DFT results

niobium disilicide/zinc telluride (110) contact
functional: r²SCAN
γ_int: 1.82 J/m²

a-Al2O3–Hf3Ca interface
functional: r²SCAN
remark: a learned potential made the glass; this method failed a lab check: effective work function on HfO₂
effective work function (EWF): 3.31 eV

P2/c Lu2WO6(100)/I41/amd titanium dioxide (112)
functional: r²SCAN+rVV10 with HSE06 band edges
VBM of Lu2WO6 relative to TiO2: -0.220 eV
CBM of Lu2WO6 relative to TiO2: 0.930 eV

Fm-3m copper(100) covered by P6/mmm ThNi2(10-11), lattice match 2
functional: r²SCAN+rVV10
work of separation (WoS): 3.25 J/m²
shortest nearest-neighbor distance across the interface: 2.46 Å
ΔΦ (ThNi2 relative to Cu): -1.33 eV